Computed values

We ran r2SCAN+rVV10 on cubic ZrC(100) on cubic GaSb(110) and found that its shortest interatomic distance across the interface is 2.02 Å and its interface dipole potential step ΔV is -0.33 eV. We ran r2SCAN+rVV10 on α-Ti3SiC2(0001) on tetragonal CdAs2(100) and found that its shortest interatomic distance across the interface is 2.50 Å and its interface dipole potential step ΔV is 1.11 eV. When body-centered cubic Ra(100) on SiO2(001) [P41212] is calculated with r2SCAN+rVV10, the shortest interatomic distance across the interface is 2.66 Å and the interface dipole potential step ΔV is -2.14 eV. When tetragonal CuAl2(101) on cubic ScN(100) is calculated with r2SCAN+rVV10, the shortest interatomic distance across the interface is 1.90 Å and the interface dipole potential step ΔV is 1.59 eV.